Calculated properties

InY3C (Pm-3m), r2SCAN lattice parameters and atomic positions / LAK + Boltzmann transport with a constant mean free path (remark: the same calculation in r2SCAN missed its lab check; its Fermi surface is small, so slight doping could change this greatly) / apparent carrier density from the size of the mean Hall coefficient at 295 K: 0.0392 ×10²² cm⁻³ / Hall mobility at 295 K per nm of mean free path: 7.20 cm²/(V s)
Ga2PdLi (Fm-3m), r2SCAN lattice parameters and atomic positions / r2SCAN + Boltzmann transport with a constant mean free path (remark: this method missed its lab check) / apparent carrier density from the size of the mean Hall coefficient at 295 K: 4.68 ×10²² cm⁻³ / Hall mobility at 295 K per nm of mean free path: 1.17 cm²/(V s)
Al3Ru2 (I4/mmm), r2SCAN lattice parameters and atomic positions / PBEsol + Boltzmann transport with a constant mean free path (remark: the same calculation in r2SCAN missed its lab check; so anisotropic that a polycrystal's value can lie far from the mean) / apparent carrier density from the size of the mean Hall coefficient at 295 K: 1.93 ×10²² cm⁻³ / Hall mobility at 295 K per nm of mean free path: 1.93 cm²/(V s)
Al2MgSi2 (P-3m1), r2SCAN lattice parameters and atomic positions / PBEsol + Boltzmann transport with a constant mean free path (remark: the same calculation in r2SCAN missed its lab check) / apparent carrier density from the size of the mean Hall coefficient at 295 K: 0.714 ×10²² cm⁻³ / Hall mobility at 295 K per nm of mean free path: 2.44 cm²/(V s)
RuSc2Si2 (C2/m), r²SCAN geometry, b < c < a setting / PBEsol + Boltzmann transport with a constant mean free path (remark: the same calculation in r2SCAN missed its lab check; so anisotropic that a polycrystal's value can lie far from the mean) / apparent carrier density from the size of the mean Hall coefficient at 295 K: 7.99 ×10²² cm⁻³ / Hall mobility at 295 K per nm of mean free path: 0.293 cm²/(V s)
Sn5Rh6B2 (P-62m), r2SCAN lattice parameters and atomic positions / r2SCAN + SOC + Boltzmann transport with a constant mean free path (remark: the same calculation in r2SCAN missed its lab check) / apparent carrier density from the size of the mean Hall coefficient at 295 K: 2.20 ×10²² cm⁻³ / Hall mobility at 295 K per nm of mean free path: 1.17 cm²/(V s)
Ni2SbTe2 (P63/mmc), r2SCAN structure / LAK + Boltzmann transport with a constant mean free path (remark: the same calculation in r2SCAN missed its lab check; without dispersion, so weakly bound layers or chains may lie too far apart; so anisotropic that a polycrystal's value can lie far from the mean) / apparent carrier density from the size of the mean Hall coefficient at 295 K: 1.15 ×10²² cm⁻³ / Hall mobility at 295 K per nm of mean free path: 2.39 cm²/(V s)
AuMg3 (P63cm), r2SCAN lattice parameters and atomic positions / HSE06 + Boltzmann transport with a constant mean free path (remark: the same calculation in r2SCAN missed its lab check; may not be converged) / apparent carrier density from the size of the mean Hall coefficient at 295 K: 3.80 ×10²² cm⁻³ / Hall mobility at 295 K per nm of mean free path: 1.03 cm²/(V s)
SnPt2Y (P63/mmc), r2SCAN lattice parameters and atomic positions / LAK + Boltzmann transport with a constant mean free path (remark: the same calculation in r2SCAN missed its lab check; so anisotropic that a polycrystal's value can lie far from the mean) / apparent carrier density from the size of the mean Hall coefficient at 295 K: 1.82 ×10²² cm⁻³ / Hall mobility at 295 K per nm of mean free path: 2.28 cm²/(V s)
HfPtSi (Pnma), r2SCAN structure, axes b < a < c / HSE06 + Boltzmann transport with a constant mean free path (remark: the same calculation in r2SCAN missed its lab check; its Fermi surface is small, so slight doping could change this greatly; the mean Hall coefficient's sign depends on the scattering that is assumed) / apparent carrier density from the size of the mean Hall coefficient at 295 K: 0.177 ×10²² cm⁻³ / Hall mobility at 295 K per nm of mean free path: 2.01 cm²/(V s)
Cu5As2 (Ibam), DFT-r2SCAN optimised structure, c_0 < a_0 < b_0 / LAK + Boltzmann transport with a constant mean free path (remark: the same calculation in r2SCAN missed its lab check) / apparent carrier density from the size of the mean Hall coefficient at 295 K: 4.90 ×10²² cm⁻³ / Hall mobility at 295 K per nm of mean free path: 0.876 cm²/(V s)
BiY2O2 (I4/mmm), r2SCAN lattice parameters and atomic positions / HSE06 + Boltzmann transport with a constant mean free path (remark: the same calculation in r2SCAN missed its lab check; may not be converged; so anisotropic that a polycrystal's value can lie far from the mean; numerically unsure, as it hardly conducts in one direction) / apparent carrier density from the size of the mean Hall coefficient at 295 K: 1.91 ×10²² cm⁻³
rhodium diselenide (Pnma), r²SCAN geometry, b < c < a setting / PBEsol + Boltzmann transport with a constant mean free path (remark: the same calculation in r2SCAN missed its lab check; it has a gap, or nearly one, in some functional, so may be no metal) / apparent carrier density from the size of the mean Hall coefficient at 295 K: 0.665 ×10²² cm⁻³ / Hall mobility at 295 K per nm of mean free path: 1.38 cm²/(V s)
PdMgLiSb (F-43m), r2SCAN lattice parameters and atomic positions / r2SCAN + SOC + Boltzmann transport with a constant mean free path (remark: the same calculation in r2SCAN missed its lab check; the lattice has imaginary phonons at 295 K in one or more functionals) / apparent carrier density from the size of the mean Hall coefficient at 295 K: 36.8 ×10²² cm⁻³ / Hall mobility at 295 K per nm of mean free path: 0.0240 cm²/(V s)
Rh3Li (Imm2), r2SCAN-optimized geometry with lattice parameters a < c < b / LAK + Boltzmann transport with a constant mean free path (remark: the same calculation in r2SCAN missed its lab check; so anisotropic that a polycrystal's value can lie far from the mean) / apparent carrier density from the size of the mean Hall coefficient at 295 K: 6.89 ×10²² cm⁻³ / Hall mobility at 295 K per nm of mean free path: 1.40 cm²/(V s)
MAX-phase InZr2N, r2SCAN lattice parameters and atomic positions / PBEsol + Boltzmann transport with a constant mean free path (remark: the same calculation in r2SCAN missed its lab check) / apparent carrier density from the size of the mean Hall coefficient at 295 K: 1.40 ×10²² cm⁻³ / Hall mobility at 295 K per nm of mean free path: 2.32 cm²/(V s)
LaAg2Si2 (I4/mmm), r2SCAN structure / LAK + Boltzmann transport with a constant mean free path (remark: the same calculation in r2SCAN missed its lab check) / apparent carrier density from the size of the mean Hall coefficient at 295 K: 1.75 ×10²² cm⁻³ / Hall mobility at 295 K per nm of mean free path: 1.71 cm²/(V s)
Pb2P3O10 (Cm), DFT-r2SCAN optimised structure, c_0 < a_0 < b_0 / LAK + Boltzmann transport with a constant mean free path (remark: the same calculation in r2SCAN missed its lab check; so anisotropic that a polycrystal's value can lie far from the mean) / apparent carrier density from the size of the mean Hall coefficient at 295 K: 1.21 ×10²² cm⁻³ / Hall mobility at 295 K per nm of mean free path: 1.18 cm²/(V s)
lacunar spinel Ta4GaSe8, r2SCAN lattice parameters and atomic positions / HSE06 + Boltzmann transport with a constant mean free path (remark: the same calculation in r2SCAN missed its lab check) / apparent carrier density from the size of the mean Hall coefficient at 295 K: 0.552 ×10²² cm⁻³ / Hall mobility at 295 K per nm of mean free path: 2.40 cm²/(V s)
Pt3Ge2 (Cmcm), r2SCAN-optimized geometry with lattice parameters a < c < b / LAK + Boltzmann transport with a constant mean free path (remark: the same calculation in r2SCAN missed its lab check) / apparent carrier density from the size of the mean Hall coefficient at 295 K: 12.9 ×10²² cm⁻³ / Hall mobility at 295 K per nm of mean free path: 0.374 cm²/(V s)
γ2-Zn13Co, DFT structure at the r2SCAN level, a axis longest and c shortest / LAK + Boltzmann transport with a constant mean free path (remark: the same calculation in r2SCAN missed its lab check) / apparent carrier density from the size of the mean Hall coefficient at 295 K: 2.33 ×10²² cm⁻³ / Hall mobility at 295 K per nm of mean free path: 1.40 cm²/(V s)
Hf2Cd (I4/mmm), r2SCAN structure / LAK + Boltzmann transport with a constant mean free path (remark: the same calculation in r2SCAN missed its lab check) / apparent carrier density from the size of the mean Hall coefficient at 295 K: 1.05 ×10²² cm⁻³ / Hall mobility at 295 K per nm of mean free path: 2.98 cm²/(V s)
Ir7La2 (R-3m), r2SCAN lattice parameters and atomic positions / r2SCAN + SOC + Boltzmann transport with a constant mean free path (remark: the same calculation in r2SCAN missed its lab check) / apparent carrier density from the size of the mean Hall coefficient at 295 K: 29.4 ×10²² cm⁻³ / Hall mobility at 295 K per nm of mean free path: 0.0996 cm²/(V s)
PdZr2Sb3 (P-4m2), r2SCAN lattice parameters and atomic positions / r2SCAN + Boltzmann transport with a constant mean free path (remark: this method missed its lab check; the bands' parts of the mean Hall coefficient nearly cancel, so unequal scattering could change even its sign; so anisotropic that a polycrystal's value can lie far from the mean) / apparent carrier density from the size of the mean Hall coefficient at 295 K: 2.11 ×10²² cm⁻³ / Hall mobility at 295 K per nm of mean free path: 1.49 cm²/(V s)
Sn2Mo (P6222), r2SCAN lattice parameters and atomic positions / HSE06 + Boltzmann transport with a constant mean free path (remark: the same calculation in r2SCAN missed its lab check; so anisotropic that a polycrystal's value can lie far from the mean) / apparent carrier density from the size of the mean Hall coefficient at 295 K: 1.19 ×10²² cm⁻³ / Hall mobility at 295 K per nm of mean free path: 1.61 cm²/(V s)
ThSi2-type yttrium disilicide (I41/amd), r2SCAN lattice parameters and atomic positions / PBEsol + Boltzmann transport with a constant mean free path (remark: the same calculation in r2SCAN missed its lab check) / apparent carrier density from the size of the mean Hall coefficient at 295 K: 2.10 ×10²² cm⁻³ / Hall mobility at 295 K per nm of mean free path: 2.44 cm²/(V s)
L21 InPt2Sc, r2SCAN lattice parameters and atomic positions / HSE06 + Boltzmann transport with a constant mean free path (remark: the same calculation in r2SCAN missed its lab check; the lattice has imaginary phonons at 295 K in one or more functionals) / apparent carrier density from the size of the mean Hall coefficient at 295 K: 5.89 ×10²² cm⁻³ / Hall mobility at 295 K per nm of mean free path: 1.06 cm²/(V s)
rhombohedral B13C2, r2SCAN lattice parameters and atomic positions / LAK + Boltzmann transport with a constant mean free path (remark: the same calculation in r2SCAN missed its lab check) / apparent carrier density from the size of the mean Hall coefficient at 295 K: 4.09 ×10²² cm⁻³ / Hall mobility at 295 K per nm of mean free path: 0.837 cm²/(V s)
Ir2YSi2 (I4/mmm), r2SCAN lattice parameters and atomic positions / LAK + Boltzmann transport with a constant mean free path (remark: the same calculation in r2SCAN missed its lab check) / apparent carrier density from the size of the mean Hall coefficient at 295 K: 1.78 ×10²² cm⁻³ / Hall mobility at 295 K per nm of mean free path: 2.03 cm²/(V s)
YRe4Si2 (P42/mnm), r2SCAN structure / r2SCAN + Boltzmann transport with a constant mean free path (remark: this method missed its lab check; the bands' parts of the mean Hall coefficient nearly cancel, so unequal scattering could change even its sign; so anisotropic that a polycrystal's value can lie far from the mean) / apparent carrier density from the size of the mean Hall coefficient at 295 K: 10.5 ×10²² cm⁻³ / Hall mobility at 295 K per nm of mean free path: 0.375 cm²/(V s)
PdTeI (P42/mmc), r2SCAN structure / r2SCAN + Boltzmann transport with a constant mean free path (remark: this method missed its lab check; without dispersion, so weakly bound layers or chains may lie too far apart; so anisotropic that a polycrystal's value can lie far from the mean) / apparent carrier density from the size of the mean Hall coefficient at 295 K: 0.106 ×10²² cm⁻³
Ni5Ga3Sn2 (Cmcm), r2SCAN structure, axes a < c < b / PBEsol + Boltzmann transport with a constant mean free path (remark: the same calculation in r2SCAN missed its lab check; so anisotropic that a polycrystal's value can lie far from the mean) / apparent carrier density from the size of the mean Hall coefficient at 295 K: 5.59 ×10²² cm⁻³ / Hall mobility at 295 K per nm of mean free path: 0.854 cm²/(V s)